Al₃Ta (I4/mmm), TiAl3-type (D022) structure, pulled in tension along [100] under a constant hydrostatic pressure of 8 GPa, other stresses allowed to relax, with stress and strain zeroed at the pressurized state
functional: r2SCAN
remark: past the first instability in r2SCAN
minimum Ta–Al distance at maximum stress among atoms that are neighbors in the unstrained crystal: 2.73 Å
d_max(Ta–Al) at peak stress over pairs that are neighbors at zero strain: 3.01 Å
minimum Al–Al distance at maximum stress among atoms that are neighbors in the unstrained crystal: 2.74 Å
max. Al-Al interatomic distance at max. stress (zero-strain neighbor list): 3.00 Å